Simulation summary

| Formula | System | experiment | Method | Remark | Result |
|---|---|---|---|---|---|
| Sn (100)–CeO2 (110) interface | - | - | r2SCAN+rVV10 | this method failed a lab check: a work of adhesion's change between two substrates | work of separation 1.15 J/m²; work of adhesion (at most twice the metal's surface energy) 1.15 J/m² |
| Ta (110)–Mg-terminated KMgF3 (001) interface | - | - | r2SCAN+rVV10 | - | spacing 2.35 Å |
| P-4m2 Ga2AsP(100) [zincblende (110)] on F-43m CuCl(110) | - | - | r2SCAN+rVV10 | - | work of separation 1.15 J/m²; shortest distance across 2.16 Å; interface dipole 0.01 eV |
| interface between Au2Bi and 6H-SiC (000-1) | - | - | r²SCAN | - | interface energy 1.30 J/m² |
| interface between MoSi2 and Si (111), with interfacial Ba | - | - | r2SCAN with HSE06 band edges | this method failed its lab check | electron barrier 0.36 eV; hole barrier 0.76 eV |
| Rh (001)–Sr-terminated SrHfO3 (101) interface | - | - | r2SCAN+rVV10 with HSE06 band edges | - | electron barrier 2.76 eV |
| interface between HfRh and F-terminated diamond (111) | - | - | r²SCAN | - | interface energy -4.26 J/m² |
| largely disordered Zn gate electrode on amorphous Al2O3, interfacial oxygen 7 nm⁻² | - | - | r2SCAN with HSE06 band edges | a learned potential made the glass; doubtful | hole barrier 3.848 eV |
| NbCr2 on AlN(10-10) | - | - | r2SCAN with HSE06 band edges | this method failed its lab check | electron barrier 2.42 eV; hole barrier 3.19 eV |
| tetragonal CuInSe2 (110)/chalcopyrite CuAlTe2 (110) | - | - | HSE | - | valence offset (film less substrate) -0.29 eV |
| amorphous Si0.8Mg0.2O1.8 on GaN | - | - | r2SCAN with hybrid band edges | a learned potential made the glass | hole barrier 1.803 eV |
| hexagonal WC (11-20)/hexagonal ZnO (11-20) interface | - | - | r2SCAN+rVV10 with HSE06 band edges | this method failed a lab check: a barrier's change between two metals on one substrate | electron barrier 0.75 eV; hole barrier 1.78 eV |
| ScSi(010)/Si(001), H interstitial at the interface | incorporated dose: 1.69x10^14 at/cm2 | - | r²SCAN | the Fermi level reaches a band edge; an idealized interface; this method failed its lab check | shift of the electron barrier (doped less clean) 0.00 eV |
| tetragonal CdSnAs2 (110)/tetragonal CdSnP2 (110) | - | - | r2SCAN+rVV10 | not checked against measurements | valence offset (film less substrate) 0.29 eV; conduction offset (film less substrate) -0.53 eV |
| cubic LaH2 (111)/hexagonal BN (0001) interface | - | - | r2SCAN+rVV10 with HSE06 band edges | this method failed a lab check: a barrier's change between two metals on one substrate | electron barrier 1.30 eV; hole barrier 4.21 eV |
| W3Cu on amorphous ZrO2 | - | - | r²SCAN | a learned potential made the glass | work function of the parted electrode 4.241 eV; unrelaxed work of separation 2.563 J/m² |
| Zr2Pd on AlN(0001) | - | - | r2SCAN with HSE06 band edges | this method failed its lab check | electron barrier 2.91 eV; hole barrier 2.70 eV |
| Fe (110)–CaO (001) interface | - | Fe on CaO: work of adhesion = 0.806 J/m² (liquid metal, in Ar, sessile drop contact angle) | r2SCAN+rVV10 | this method failed a lab check: a work of adhesion's change between two substrates | work of separation 1.00 J/m²; work of adhesion (at most twice the metal's surface energy) 1.00 J/m²; contact angle 130 degrees |
| Fe (110)–V-terminated V3Si (001) interface | - | - | r2SCAN+rVV10 | - | spacing 1.17 Å |
| film of orthorhombic LaRh (010) on hexagonal Co (10-10) | - | - | r2SCAN+rVV10 | - | work of separation 2.79 J/m²; shortest distance across 2.54 Å; contact potential -2.02 eV |
| interface between Ni2Si and InGaAs2 (110) | - | - | r²SCAN | - | interface energy 1.38 J/m² |
| amorphous Si1O0.44N1.04 on monolayer MoS2 | - | - | r²SCAN | a learned potential made the glass; this method failed its lab check | insulator density 2.609 g/cm³; insulator's optical permittivity 3.225 |
| Nb (100)/monolayer MoSe2 junction | - | - | r2SCAN+rVV10 | the sheet didn't stay whole | unrelaxed work of separation 3.702 J/m²; spacing 1.992 Å; work function of the contact 3.636 eV; change of vacuum level on adding the sheet 1.076 eV |
| CaMn gate electrode on amorphous ZrO2 | - | - | r²SCAN | a learned potential made the glass | work function of the parted electrode 2.911 eV; unrelaxed work of separation 3.160 J/m² |
| Pmmn Ag3Sn(100) on P63mc AlN(10-10) | - | - | r2SCAN+rVV10 with HSE06 band edges | this method failed a lab check: a barrier's change between two metals on one substrate | electron barrier 2.99 eV; hole barrier 2.65 eV |
| Fm-3m Pt(100) on I4/mcm Cr5B3(101) | - | - | r2SCAN+rVV10 | - | work of separation 5.72 J/m²; shortest distance across 2.03 Å; contact potential 1.30 eV |
| film of pyrite-type PdSb2 (100) on β-SiB3 (100) | - | - | r2SCAN+rVV10 | this method failed a lab check: work of separation | work of separation 2.81 J/m² |
| amorphous SrO on Ga2AsSb | - | - | r2SCAN with hybrid band edges | a learned potential made the glass; this method failed its lab check | electron barrier 1.545 eV; hole barrier 2.175 eV |
| amorphous Zn0.7Sc0.3O1.15 on 4H-SiC | - | - | r²SCAN | a learned potential made the glass | insulator density 4.832 g/cm³; insulator's optical permittivity 4.061 |
| CoSi2(111) contact to Si(111) in the type-A epitaxial orientation, with gallium substituted for silicon at the interface | incorporated dose: 1.95x10^14 at/cm2 | - | r²SCAN | the contact is strongly strained; an idealized interface; this method failed its lab check | energy relative to the main interface site (in place of Si, in the interior of Si) 0.72 eV; energy relative to the main interface site (in place of Si, in the sixth atomic layer of Si) 0.63 eV; energy relative to the main interface site (in place of Si, in the third atomic layer of Si) 0.36 eV; energy relative to the main interface site (in place of Si, in the second atomic layer of Si) 0.00 eV; energy relative to the main interface site (in place of Si, in the first atomic layer of Si) 0.02 eV; energy relative to the main interface site (in place of Si, in the first atomic layer of CoSi2) 0.11 eV |
| film of hexagonal LiPd (0001) on orthorhombic YAlO3 (001) | - | - | r2SCAN+rVV10 | - | shortest distance across 1.87 Å; interface dipole 0.49 eV |
| bcc Mo (100)/hexagonal GaN (10-10) interface | - | - | r2SCAN+rVV10 with HSE06 band edges | this method failed a lab check: a barrier's change between two metals on one substrate | electron barrier 1.16 eV; hole barrier 2.04 eV |